Simulation summary

When the (10-11) surface of AlB2-type CrB2 (space group P6/mmm) (no spin) is calculated with r2SCAN, the γ_surf is 0.91 J m⁻².
We ran r2SCAN on a (0 0 1)-oriented Ho2Al3Si2 surface (space group C2/m, No. 12) and found that its γ_surf is 1.30 J m⁻².
We ran r2SCAN on a (2 1 1)-oriented HfIrCu surface (space group Imma, No. 74) and found that its γ_surf is 2.11 J m⁻².
When a (0001)-oriented MgGeTeO6 surface (space group P-31c, No. 163) is calculated with r2SCAN+rVV10, the γ_surf is 1.10 J m⁻².
When the (-311) surface of HfZr15O32 (space group P1) is calculated with r2SCAN, the γ_surf is 1.38 J m⁻².
When a (2 0 1)-oriented Hf4GaP surface (space group P4/mcc, No. 124) is calculated with r2SCAN+rVV10, the γ_surf is 2.50 J m⁻².
We ran r2SCAN on the (111) surface of Pd5S8 (space group F-43m) and found that its γ_surf is 0.57 J m⁻².
When a (1 1 -2)-oriented InV2O6 surface (space group C2/m, No. 12) is calculated with r2SCAN+rVV10 (remark: may be polar), the γ_surf is 1.12 J m⁻².
When a (11-20)-oriented Fe4CoAl2 surface (space group R-3m, No. 166) is calculated with r2SCAN, the γ_surf is 2.22 J m⁻².
We ran r2SCAN+rVV10 on a (3 3 1)-oriented CaGdMg2 surface (space group Fm-3m, No. 225) and found that its γ_surf is 0.93 J m⁻².
When the (310) surface of LuRh3B (space group Pm-3m) is calculated with r2SCAN, the γ_surf is 2.43 J m⁻².
When the (105) surface of Y2O2Te (space group I4/mmm) is calculated with r2SCAN, the γ_surf is 0.83 J m⁻².
We ran r2SCAN+rVV10 on a (1 1 2)-oriented Cu4ZrTe4 surface (space group I-42m, No. 121) and found that its γ_surf is 0.61 J m⁻².
We ran r2SCAN on a (1 0 5)-oriented TaV3C surface (space group Pnma, No. 62) and found that its γ_surf is 3.02 J m⁻².
We ran r2SCAN on a (10-10)-oriented Li4MgHg surface (space group P-3m1, No. 164) and found that its γ_surf is 0.63 J m⁻².
When a (1 1 0)-oriented Sm5Zn4In surface (space group P4/mmm, No. 123) is calculated with r2SCAN, the γ_surf is 1.00 J m⁻².